Calculated properties

| Compound | Case | Method | Remark | Result |
|---|---|---|---|---|
| N migration at Cu(110) (toward the bulk) | 1.8 × 10¹⁴ N atoms/cm², migration from the most favorable site no deeper than 2.15 Å to the most favorable one 2.15–4.3 Å deep | RPBE on rescaled rev-vdW-DF2 geometries | the same calculation in rev-vdW-DF2 missed its lab check; a host atom moved far off its site; a whole plane shifted sideways, so it may depend on the slab's size | overall ΔE‡ (no ZPE correction) 1.05 eV |
| HfF4(100) facet | ligand transfer F* + Sn(acac)2 → acac* + SnF(acac), which hands acac to a top Hf atom (originally bonded to 6 F), 1.52 nm² slab cell | r2SCAN+rVV10 | this method missed its lab check on barriers; a lower path may exist; a more strongly bound state lies off this path; no saddle was found | overall barrier including desorption (largest rise from any state to a later one) 0.64 eV |
| fluorinated (0001)-oriented alpha-phase Al2O3, fluorine areal density 10.2×10¹⁴ cm⁻² | ligand transfer F* + GaCl3 → Cl* + GaFCl2, which hands Cl to a top Al atom (originally bonded to 2 O and 2 F), 1.37 nm² slab cell | ωB97M-V//r2SCAN+rVV10 | r2SCAN+rVV10 missed its lab check on barriers; a higher saddle may lie on the way; a more strongly bound state lies off this path; the starting site has a lower form | overall barrier including desorption (largest rise from any state to a later one) 1.66 eV |
| bare anatase TiO2(001) | etch step (*Cl)2(*O)TiCl2 → the surface without it + TiCl4(g) (TiCl4 leaving; once the site has reacted with 4 HCl), 1.28 nm² cell | ωB97M-V//r2SCAN+rVV10 | not checked against measurements; it's only for a move to another site; other bonds change too; the saddle may be that of another motion; the surface is metastable, as it has a lower form | overall barrier including desorption (largest rise from any state to a later one) 2.13 eV |
| hydrogen diffusion from below toward the Mo(111) surface | hydrogen at 1.9 atoms per nm², moving from its lowest energy minimum at depths of 2.15 to 4.3 Å to its lowest at depths up to 2.15 Å | BEEF-vdW on rescaled rev-vdW-DF2 geometries | the same calculation in rev-vdW-DF2 missed its lab check | overall ΔE‡ (no ZPE correction) 0.25 eV |
| H out-diffusion at the Si/Ti-terminated Ti5Si3(0001) surface | 2.1 H atoms/nm², from the most stable subsurface site within 2.15 Å of the surface to the most stable surface site | r2SCAN+rVV10 on rescaled rev-vdW-DF2 geometries | not checked against measurements; the slab may have a lower magnetic state | overall ΔE‡ (no ZPE correction) 0.01 eV |
| β-Si3N4(0001) with 6.0 NH2 and 6.0 NH per nm² | reaction N-H* + Zr(OMe)4 → N-Zr(OMe)3* + MeOH (first ligand exchange), 1.50 nm² cell | r2SCAN+rVV10 | this method missed its lab check on barriers; the path ends above the lowest product, and the step's own rise may be far lower | overall energy barrier including desorption (largest rise from any state to a subsequent one) 1.42 eV |
| fluorinated wurtzite ZnO (10-10) surface with an F coverage of 11.9 nm⁻² | ligand transfer F* + ZrCl4 → Cl* + ZrFCl3, which hands Cl to a top Zn atom (originally bonded to 4 F and 1 O), 1.34 nm² slab cell | HSE06-D3(BJ)//r2SCAN+rVV10 | r2SCAN+rVV10 missed its lab check on barriers; a higher saddle may lie on the way; a more strongly bound state lies off this path; the surface is metastable, as it has a lower form | overall barrier including desorption (largest rise from any state to a later one) 1.53 eV |
| hydroxylated monoclinic HfO2(001), with 7.6 bridging OH per nm² | reaction O-H* + SiH2(NEt2)2 → O-SiH2(NEt2)* + HNEt2 (first ligand exchange), 1.06 nm² cell | rev-vdW-DF2//r2SCAN+rVV10 | r2SCAN+rVV10 missed its lab check on barriers | overall energy barrier including desorption (largest rise from any state to a subsequent one) 0.60 eV |
| inward diffusive transport of fluorine at the stepped (211)-oriented Rh surface | 1.4 F atoms per nm², from the lowest-energy adsorption site to the lowest-energy subsurface site at depth ≤ 2.15 Å | rev-vdW-DF2 | not checked against measurements; the saddle leads to a state with a displaced host atom | overall ΔE‡ (no ZPE correction) 4.23 eV; ZPE(TS) − ZPE(IS) -0.01 eV; pre-exponential factor at 300 °C 2.1e+12 s⁻¹ |
| outward hopping of H at the Al termination of NiAl(100) | 7 H* per cell, areal density 10.6 nm⁻², weakest-binding H emerging from its minimum-energy site ≤ 2.15 Å deep to its minimum-energy surface site, other H* staying adsorbed | rev-vdW-DF2 | not checked against measurements | overall ΔE‡ (no ZPE correction) 0.10 eV; ZPE(TS) − ZPE(IS) -0.03 eV; pre-exponential factor at 300 °C 1.1e+13 s⁻¹ |
| outward diffusion of nitrogen at the Al-terminated γ-TiAl(110) surface | indices of the four-atom cell, the most weakly bound atom of an adsorbed layer of 4.4 N atoms/nm² (3 per cell), with the others left on the surface, from its most stable site 2.15 to 5 Å deep to that up to 2.15 Å deep | r2SCAN+rVV10 on rescaled rev-vdW-DF2 geometries | not checked against measurements; the slab may have a lower magnetic state; the shallow and deep sites lie at nearly one depth | overall ΔE‡ (no ZPE correction) 2.29 eV |
| outward hopping of B at the Si termination of PtSi(011) | lattice parameters ordered b < a < c, 1.3 atoms nm⁻² B, B moving from its lowest-energy site at 0–2.37 Å depth up to its lowest-energy site on the surface | BEEF-vdW on rescaled rev-vdW-DF2 geometries | not checked against measurements; a host atom moved far off its site; a lower route may have been missed; the saddle leads to a state with a displaced host atom | overall ΔE‡ (no ZPE correction) 0.75 eV |
| α-AlF3(11-20) | ligand transfer F* + Al(CH3)3 → CH3* + AlF(CH3)2, which hands CH3 to a top Al atom (originally bonded to 5 F), 1.39 nm² cell | r2SCAN+rVV10 | this method missed its lab check on barriers; a higher saddle may lie on the way; a more strongly bound state lies off this path | overall barrier including desorption (largest rise from any state to a later one) 1.91 eV |
| OH/H2O-terminated GaN(0001) (3:1 ratio, one ligand on every top Ga) | etch step *Ga + *OH + HBr(g) → *Ga-Br + H2O(g) (HBr turning OH into H2O), 1.05 nm² slab cell | rev-vdW-DF2//r2SCAN+rVV10 | not checked against measurements; a better way to the gas may need less; a higher saddle may lie on the way; other bonds change too; the polar slab has an unscreened field; the saddle covers only a later part of the step; the saddle may be that of another motion; the surface is metastable, as it has a lower form | overall barrier including desorption (largest rise from any state to a later one) 0.36 eV |
| α-cristobalite SiO2(101) with a single-silanol density of 4.9 nm⁻² | reaction O-H* + Sn(iPr)(NMe2)3 → O-Sn(iPr)(NMe2)2* + HNMe2 (first ligand exchange), A_cell = 1.63 nm² | HSE06-D3(BJ)//r2SCAN+rVV10 | r2SCAN+rVV10 missed its lab check on barriers; no saddle was found; other bonds change too; the barrier from the intact adsorbed state is unknown | overall energy barrier including desorption (largest rise from any state to a subsequent one) 0.49 eV |
| oxygen diffusion from below toward the Ru(10-10) surface | 3 O* per cell, areal density 4.3 nm⁻², weakest-binding O emerging from its minimum-energy site ≤ 2.15 Å deep to its minimum-energy surface site, other O* staying adsorbed | r2SCAN+rVV10 on rescaled rev-vdW-DF2 geometries | not checked against measurements; the saddle leads to a state with another adatom moved | overall ΔE‡ (no ZPE correction) 0.03 eV |
| adsorbate-free m-WO3(001) | etch step *OH + *OH → *O + H2O(g) (H2O forming from OH and a neighbouring OH; once the site has reacted with 2 HF), 1.08 nm² slab cell | r2SCAN+rVV10 | not checked against measurements; a better way to the gas may need less; the initial surface may have a lower form | overall barrier including desorption (largest rise from any state to a later one) 2.24 eV |
| B out-diffusion at the Al/Co-terminated CoAl(110) surface | 1.5 B atoms/nm², from the most stable subsurface site within 2.15 Å of the surface to the most stable surface site | RPBE on rescaled rev-vdW-DF2 geometries | not checked against measurements; run without spin, though it may be magnetic; a host atom moved far off its site | overall ΔE‡ (no ZPE correction) 0.92 eV |
| O migration at W(110) (toward the bulk) | 6 O adatoms per cell (10.5 per nm²), the least tightly bound one going from its lowest-energy adsorbed state to its lowest-energy absorbed state up to 2.15 Å deep, the rest staying on the surface | BEEF-vdW on rescaled rev-vdW-DF2 geometries | not checked against measurements; the saddle leads to a state with another adatom moved | overall ΔE‡ (no ZPE correction) 3.79 eV |
| outward diffusion of O at the TiN(100) surface | 1.4 O atoms/nm², from the most stable subsurface site within 2.15 Å of the surface to the most stable surface site | rev-vdW-DF2 | not checked against measurements; a host atom moved far off its site | overall ΔE‡ (no ZPE correction) 0.04 eV; ZPE(TS) − ZPE(IS) -0.01 eV; pre-exponential factor at 300 °C 5.1e+12 s⁻¹ |
| slab of Si(110) whose top-layer atoms are each capped with one H | etch step (*Si)(*SiH)2Si• + Cl2(g) → (*Si)(*SiH)2SiCl + Cl(g) (the dangling bond taking Cl from Cl2), A_cell = 1.25 nm² | rev-vdW-DF2//r2SCAN+rVV10 | r2SCAN+rVV10 missed its lab check on barriers; no saddle was found; other bonds change too; semilocal DFT tends to lower or remove radicals' barriers; the barrier from the intact adsorbed state is unknown | overall energy barrier (largest increase from any state to a subsequent one, including desorption) 1.75 eV |
| a-Ta2O5 with 4.7 OH/nm² | reaction O-H* + Ti(OiPr)4 → O-Ti(OiPr)3* + iPrOH (first ligand exchange), in-plane supercell area 1.27 nm² | HSE06-D3(BJ)//r2SCAN+rVV10 | r2SCAN+rVV10 missed its lab check on barriers; one patch of a glass that a learned potential made; the path ends above the lowest product, and the step's own rise may be far lower | overall energy barrier including desorption (largest rise from any state to a later one) 1.15 eV |
| inward H transport at the tetragonal MoSi2(110) surface terminated by both Mo and Si | 5 H adatoms per cell (9.3 per nm²), the least tightly bound one going from its lowest-energy adsorbed state to its lowest-energy absorbed state up to 2.15 Å deep, the rest staying on the surface | RPBE on rescaled rev-vdW-DF2 geometries | not checked against measurements; metastable, as a structure with two adatoms bonded lies lower | overall ΔE‡ (no ZPE correction) 1.31 eV |
| outward hopping of N at the Sc termination of ScSi(010) | a, b, c with c < a < b, 1.7 atoms of N per nm², segregation from the most stable site ≤ 2.15 Å deep to the most stable surface site | r2SCAN+rVV10 on rescaled rev-vdW-DF2 geometries | not checked against measurements | overall ΔE‡ (no ZPE correction) 1.31 eV |
| Ge(100)-(2×1), with one F on each dimer atom | etch step (*Ge)GeF3 + Br(g) → *Ge• + GeBrF3(g) (Br• breaking the last Ge-Ge back bond; once the site has reacted with 2 F2), 1.28 nm² cell | rev-vdW-DF2//r2SCAN+rVV10 | r2SCAN+rVV10 missed its lab check on barriers; a barrierless path may exist; any barrier to the etchant's arrival is left out; other bonds change too; semilocal DFT tends to lower or remove radicals' barriers; the saddle covers only a later part of the step | overall barrier including desorption (largest rise from any state to a later one) 0.52 eV |
| S out-diffusion at the Al/Rh-terminated RhAl(110) surface | 1.3 S nm⁻², emergence from the most stable subsurface site (2.15–4.3 Å deep) to the most stable surface site | RPBE on rescaled rev-vdW-DF2 geometries | not checked against measurements; metastable, as a structure with a displaced host atom lies lower; the saddle leads to a state with a displaced host atom | overall ΔE‡ (no ZPE correction) 0.12 eV |
| adsorbate-free GaAs(110) | etch step (*As)2(*AsBr)GaBr → the surface without it + GaBr(g) (GaBr leaving; once the site has reacted with 1 Br2), A_cell = 1.35 nm² | RPBE//r2SCAN+rVV10 | not checked against measurements; a spin crossing wasn't calculated; it's only for a move to another site; the saddle may be that of another motion | overall energy barrier (largest increase from any state to a subsequent one, including desorption) 1.95 eV |
| inward diffusion of O at the Pt(111) surface | the most weakly bound atom of an adsorbed layer of 10.6 O atoms/nm² (5 per cell), with the others left on the surface, from its most stable site on the surface to that up to 2.15 Å deep | RPBE on rescaled rev-vdW-DF2 geometries | not checked against measurements; the layer reconstructs the surface, and other reconstructions may be lower | overall ΔE‡ (no ZPE correction) 1.79 eV |
| GaF3(01-12) slab with one more GaF3 unit | ligand transfer F* + HCl → Cl* + HF, which hands Cl to the added Ga atom (originally bonded to 6 F), 2.01 nm² slab cell | r2SCAN+rVV10 | this method missed its lab check on barriers; a barrierless path may exist; a surface atom is also pulled from its site; the product has a lower form; the saddle may be that of another motion | overall barrier including desorption (largest rise from any state to a later one) 1.47 eV |
| hydroxylated monoclinic ZrO2(-111), with 4.5 bridging OH per nm² | reaction O-H* + (O)2Zr(NMe2)2* → (O)3Zr(NMe2)* + HNMe2 (later ligand exchange; following O-H* + Zr(NMe2)4 → O-Zr(NMe2)3* + HNMe2 and then O-H* + O-Zr(NMe2)3* → (O)2Zr(NMe2)2* + HNMe2; the grafted Zr is bonded to four O of the surface), 1.33 nm² cell | RPBE//r2SCAN+rVV10 | r2SCAN+rVV10 missed its lab check on barriers; may be largely strain; the path ends above the lowest product, and the step's own rise may be far lower | overall energy barrier including desorption (largest rise from any state to a later one) 1.09 eV |
| inward B transport at the C54-TiSi2(131) surface terminated by both Si and Ti | axes chosen so that a < b < c, 1.4 boron atoms per square nanometre, from its most stable site on the surface to its most stable site down to 2.15 Å below | rev-vdW-DF2 | not checked against measurements; a lower minimum on the outer side makes the barrier from there higher; the saddle leads to a state with a displaced host atom | overall ΔE‡ (no ZPE correction) 0.40 eV; ZPE(TS) − ZPE(IS) -0.02 eV; pre-exponential factor at 300 °C 7e+12 s⁻¹ |